Calculated properties

According to WC, Ni3Pb2S2 (space group R-3m) has a theoretical energy gap of 0.00 eV. According to DFT-PBEsol, In$_2$AlP$_2$As (space group Imm2) has a theoretical energy gap of 0.98 eV.